Computed values

We ran TASK on r2SCAN+rVV10 geometries on a wurtzite-type Al0.67Sc0.33N(0001) capacitor with Ti-terminated TiN(111) electrodes at zero bias (8 cation planes thick, ordered alloy with zigzag chains of the rarer cation, rock-salt TiN strained to fit the film, single domain, with 1/3 F added for each outermost cation at its top interface, polarized away from the top interface) (remark: not checked against measurements; the electrode is strained by up to 5.6%; an interface reacted; a band edge is near the Fermi level in r2SCAN+rVV10, so carriers may spill into the film) and found that its change in conduction band offset at the top electrode relative to the stoichiometric interface is -0.39 eV.

We ran LDA on r2SCAN+rVV10 geometries on a short-circuited Ru(0001)/HfO2(111)/Ru(0001) capacitor with a polar Pca2_1 film (6 cation planes thick, hcp Ru strained to fit the film, abrupt single-domain model, polarization counted from cubic fluorite, with 1/2 N added for each outermost cation at its top interface, polarized toward the top interface) (remark: not checked against measurements) and found that its change in conduction band offset at the top electrode relative to the stoichiometric interface is 0.18 eV.

We ran PBEsol on r2SCAN+rVV10 geometries on a ferroelectric Pca2_1 Hf0.5Zr0.5O2(001) film sandwiched between Ta-terminated TaN(111) electrodes under short-circuit conditions (8 cation planes, ordered alloy model, TaN in the rock-salt structure strained to fit the film, abrupt interfaces with a single polar domain, P counted from cubic fluorite, 1/2 O taken out for each outermost cation at the top interface, polarized away from the top interface) (remark: not checked against measurements; an electrode reconstructed; an electrode reconstructed in the reference capacitor) and found that its change in conduction band offset at the top electrode relative to the stoichiometric interface is 0.23 eV.

When a shorted capacitor of wurtzite Al0.67Sc0.33N (0001) between Mo(110) electrodes (8 cation planes thick, ordered alloy with zigzag chains of the rarer cation, bcc Mo strained to fit the film, abrupt single-domain model, with 1/3 N added for each outermost cation at its top interface, polarized away from the top interface) is calculated with LDA on r2SCAN+rVV10 geometries (remark: not checked against measurements; an electrode reconstructed), the change in conduction band offset at the top electrode relative to the stoichiometric interface is 0.10 eV.